DFT results

Task: estimate the r²SCAN+rVV10 result for YbZn2Sb2 (P-3m1).
Answer: elastic constant C11 94.3 GPa, elastic constant C12 45.5 GPa, elastic constant C13 34.6 GPa, elastic constant C33 83.1 GPa, elastic constant C44 14.4 GPa and elastic constant C14 3.8 GPa

Q: What does DFT-r2SCAN give for ErAgSn (P63mc)?
A: The elastic constant C11 is 150 GPa, the elastic constant C12 is 74.3 GPa, the elastic constant C13 is 41.2 GPa, the elastic constant C33 is 124 GPa and the elastic constant C44 is 53.2 GPa.

Q: What does DFT-r2SCAN give for monoclinic Tm4Ni2InGe4 (C2/m)?
A: The elastic constant C46 is 6.3 GPa.

Task: estimate the DFT-r2SCAN result for tetragonal YMnRuSi2 (I-4m2).
Answer: elastic constant C11 241 GPa, elastic constant C12 102 GPa, elastic constant C13 91.9 GPa, elastic constant C33 239 GPa, elastic constant C44 100 GPa and elastic constant C66 101 GPa

Task: estimate the DFT-r2SCAN result for TiCu4ZnIn2 (P4/mmm).
Answer: elastic constant C11 192 GPa, elastic constant C12 56.3 GPa, elastic constant C13 109 GPa, elastic constant C33 138 GPa, elastic constant C44 63.7 GPa and elastic constant C66 31.2 GPa

Task: estimate the DFT-r2SCAN result for rhombohedral SrLa2SnO6 (R-3).
Answer: elastic constant C11 208 GPa, elastic constant C12 92.0 GPa, elastic constant C13 41.7 GPa, elastic constant C33 149 GPa, elastic constant C44 40.1 GPa and elastic constant C14 -5.0 GPa

Task: estimate the r²SCAN+rVV10 result for monoclinic UCl3·6H2O (P2/c).
Answer: elastic constant C11 48.3 GPa, elastic constant C12 21.7 GPa, elastic constant C13 20.1 GPa, elastic constant C22 37.2 GPa, elastic constant C23 12.8 GPa and elastic constant C33 39.8 GPa

Q: What does r²SCAN+U give for orthorhombic MgCrBO4 (Pnma)?
A: The elastic constant C11 is 257 GPa, the elastic constant C12 is 101 GPa, the elastic constant C13 is 97.3 GPa, the elastic constant C22 is 304 GPa, the elastic constant C23 is 123 GPa and the elastic constant C33 is 403 GPa.

Q: What does r²SCAN+rVV10 give for monoclinic GeNTe (Cm)?
A: The elastic constant C46 is -0.1 GPa.

Task: estimate the DFT-r2SCAN result for Heusler Ru2MnSi.
Answer: elastic constant C11 431 GPa, elastic constant C12 171 GPa and elastic constant C44 154 GPa

Q: What does DFT-r2SCAN give for tetragonal AgMg2GaS4 (I-42m)?
A: The elastic constant C11 is 82.6 GPa, the elastic constant C12 is 55.7 GPa, the elastic constant C13 is 55.0 GPa, the elastic constant C33 is 74.3 GPa, the elastic constant C44 is 29.6 GPa and the elastic constant C66 is 31.8 GPa.

Q: What does DFT-r2SCAN give for triclinic PtScF6 (P-1)?
A: The elastic constant C44 is 35.4 GPa, the elastic constant C55 is 45.0 GPa, the elastic constant C66 is 22.7 GPa, the elastic constant C14 is 18.9 GPa, the elastic constant C15 is -3.9 GPa and the elastic constant C16 is 4.7 GPa.

Task: estimate the r²SCAN+rVV10 result for monoclinic gallaborane (C2/c).
Answer: elastic constant C11 23.9 GPa, elastic constant C12 5.0 GPa, elastic constant C13 7.3 GPa, elastic constant C22 15.3 GPa, elastic constant C23 7.5 GPa and elastic constant C33 20.0 GPa

Q: What does DFT-r2SCAN give for tetragonal La2PdN2 (I4/mmm)?
A: The elastic constant C11 is 200 GPa, the elastic constant C12 is 70.3 GPa, the elastic constant C13 is 65.5 GPa, the elastic constant C33 is 244 GPa, the elastic constant C44 is 34.6 GPa and the elastic constant C66 is 61.5 GPa.

Task: estimate the r²SCAN+U result for triclinic UP2O7 (P1).
Answer: elastic constant C45 -0.2 GPa, elastic constant C46 0.2 GPa and elastic constant C56 0.4 GPa

Q: What does r²SCAN+rVV10 give for BaSi2As2 (P42mc)?
A: The elastic constant C11 is 122 GPa, the elastic constant C12 is 21.1 GPa, the elastic constant C13 is 35.8 GPa, the elastic constant C33 is 105 GPa, the elastic constant C44 is 40.8 GPa and the elastic constant C66 is 29.6 GPa.